Crystal & Symmetry & Case & Theory & Unit-cell parameter a [Å] & Average distance from the dopant site to its 8 nearest neighbors [Å] & per-atom volume change ΔV/V$_{0}$ [%] \\
\hline
ScTaRuIr & F$\bar{4}$3m, cubic & Mo substitutional on Ta, 1-in-8 replacement & r²SCAN & 6.352 & 2.826 & -0.297 \\